{"compound": "adsorbed W 5-mer on clean rutile-type TiO2(110)", "system": "lowest in energy among the heaped or upright isomers", "method": "r²SCAN+rVV10", "remark": "the program warned about an electronic state; depends on the slab's thickness", "closest W···W contact within the cluster [Å]": 2.49, "shortest distance to a surface O atom [Å]": 2.04, "cluster charge by Bader (QTAIM) partitioning [e]": 2.95, "Hirshfeld net spin population N↑ − N↓ of the cluster [μB]": 0.2, "metal–support adhesion energy of the whole cluster, with the free cluster held in its adsorbed shape (positive if bound) [eV]": 11.86}